First-principles data

compound; space group; system; method; remark; result
Y2GaSe; Cmcm; temperature: 300, grain: 20, mass of: Se, mass: 200.6; Boltzmann equation in the hybrid HSE06, with Se's mass set to 200.6; "without scattering by electrons; metallic, and in good metals electrons carry most of the heat; the lattice part leaves out scattering by electrons, so may be too high"; "HSE06 phonon thermal conductivity in the b direction at 300 K from Boltzmann transport theory with one element's mass artificially altered 4.44 W m-1 K-1; κ_lat,c (300 K, BTE, HSE06, mass substitution on one element) 12.26 W m-1 K-1; κl,avg (grain size 20 nm, T = 300 K, BTE/HSE06, mass of one species changed) 3.76 W m-1 K-1"
CuSc5Se4; I4/m, no. 87; temperature: 300, grain: 20, mass of: Cu, mass: 197.0; Boltzmann equation in the hybrid HSE06, with Cu's mass set to 197; "without scattering by electrons; metallic, and in good metals electrons carry most of the heat; the lattice part leaves out scattering by electrons, so may be too high"; "HSE06 phonon thermal conductivity in the b direction at 300 K from Boltzmann transport theory with one element's mass artificially altered 7.17 W m-1 K-1; κ_lat,c (300 K, BTE, HSE06, mass substitution on one element) 15.02 W m-1 K-1; κl,avg (grain size 20 nm, T = 300 K, BTE/HSE06, mass of one species changed) 4.18 W m-1 K-1"
Mn2CrSbO6; R3; temperature: 300, mass of: Mn, mass: 220.0; Boltzmann equation in the hybrid HSE06, with Mn's mass set to 220; without scattering by spins; "HSE06 phonon thermal conductivity in the b direction at 300 K from Boltzmann transport theory with one element's mass artificially altered 7.34 W m-1 K-1; κ_lat,c (300 K, BTE, HSE06, mass substitution on one element) 5.78 W m-1 K-1"